Simulation summary

cubic manganese aluminum (space group No. 221), +3% shear strain between [110] and [001]; r2SCAN; calculated electronic band gap: 0.00 eV